Simulation summary

Crystal; Case; Functional; Remark; Result
Ag(111) surface, no adsorbates or surface termination groups; reaction CoCp(CO)2 → Co(C5H5)(CO)* + CO* (dissociative adsorption), cell cross-section 1.15 nm² parallel to the surface; transition-state theory on rev-vdW-DF2//r²SCAN+rVV10; r2SCAN+rVV10 missed its lab check on barriers; "log10 of the rate constant of crossing the barrier in s⁻¹ (from the adsorbed state, 300 °C) 6.1; log10 of the rate constant of crossing the barrier in s⁻¹ (from the adsorbed state, 400 °C) 7.2"
gaseous YCl2(NMe3); name: dichloro(trimethylamine)yttrium; ωB97M-V//ωB97X-D3(BJ); not checked against measurements; adiabatic ionization energy 5.29 eV
hydroxylated monoclinic ZrO2(001) surface (7.5 bridging OH/nm²); "surface O atom (bonded to H and 2 Zr, and to Al of the adsorbate; 0.1 Å above the adsorbate-free surface's top heavy atom) beside the adsorbed product of the step O-H* + AlCl3 → O-AlCl2* + HCl, surface coverage 0.93 nm⁻²"; PBEsol ΔSCF on r²SCAN+rVV10 geometries; "its lab check passed, but had no case like this; the product may have lower forms"; "core-level O 1s binding energy (from the vacuum level of the adsorbate-free surface, calibrated to one measured line) 537.16 eV; core-level O 1s binding-energy shift (relative to the substrate's own line) 2.03 eV"
amorphous SiO2 on amorphous InGaZnO4; "Si atom (bonded to 4 O at 1.61 to 1.67 Å; 4.1 Å from the defect's centre; 1.2 Å into the amorphous SiO2 from the interface) at an O vacancy with added N (charge +5; 0.9 Å into the amorphous InGaZnO4 from the interface) in a stack"; HSE06 ΔSCF; "atoms' shifts narrowly missed their lab check; one small model of the interface; includes a wider rearrangement of the stack; an unsure alignment; atoms move off their sites; the frozen core made Si's shifts 12% too large in test molecules"; core-level Si 2p binding-energy shift (relative to the same atom without the defect) 1.45 eV